Computed values

compound & case & functional & remark & thermodynamic charge-state transition energy (-3/-4) measured from the valence band top of 4H-SiC [eV] \\
\hline
Si vacancy near the 4H-SiC/nitrided SiO2 interface, polar faces & 3.8 Å into the 4H-SiC from interface 2, the C face, (000-1), of 4H-SiC against nitrided SiO2, at a site bonded to 4 C & HISS & one site in one model; one charge is only metastable; the same calculation in HSE06 missed its lab check & 3.91 \\